Calculated properties

the reaction Ti(HN(CH3)2)(N(CH3)2)(NH)* → Ti(N(CH3)2)(NH)* + HN(CH3)2* on N/Ti-terminated TiN(100) by r2SCAN+rVV10//rev-vdW-DF2 (remark: this method puts whole depositions too far uphill) => reaction energy (each species adsorbed separately) 0.00 eV
reaction WH2Cp2* → WH2(Cp)* + (Cp)* on W(110) by RPBE//rev-vdW-DF2 (remark: this method puts whole depositions too far uphill) => reaction energy (each species adsorbed separately) -0.63 eV
formation of MoO(NH)Cl3* and HCl* from MoO(HCl)(NH)Cl3* on the Mo/N-terminated (001) facet of β-phase Mo2N by rev-vdW-DF2 (remark: this method puts whole depositions too far uphill) => reaction energy (each species adsorbed separately) -1.42 eV
surface reaction SiBr2(a) → SiBr(a) + Br(a) on the Si termination of hexagonal MoSi2(10-11) by r2SCAN+rVV10//rev-vdW-DF2 (remark: not checked against measurements; the surface itself rearranges) => reaction energy (each species adsorbed separately) -0.69 eV
fluorine-functionalized amorphous SiO2 at a coverage of 4.1 F/nm², reaction RuO4 → RuO4* (with its Ru=O added across a bond of the surface's Si, which opens), 1.45 nm² cell by HSE06-D3(BJ)//r2SCAN+rVV10 (remark: not checked against measurements; one patch of a glass that a learned potential made; the product is barely a minimum; the slab has a lower form) => reaction energy (from the separated reactants to the adsorbed products) 0.61 eV
the reaction CH3CHCH2* → CH3CHCH* + H* on Si-terminated C49-TiSi2(021) (axes a < c < b) by r2SCAN+rVV10//rev-vdW-DF2 (remark: not checked against measurements) => reaction energy (each species adsorbed separately) -0.19 eV
CH3CH2CH2* → CH3CH2CH* + H* on Ru(10-11) by optB88-vdW//rev-vdW-DF2 (remark: not checked against measurements) => reaction energy (each species adsorbed separately) -0.44 eV
*Mo(OH) → *MoO + *H on Mo3Si(110) (Si-terminated) by rev-vdW-DF2 (remark: this method puts whole depositions too far uphill) => reaction energy (each species adsorbed separately) -0.03 eV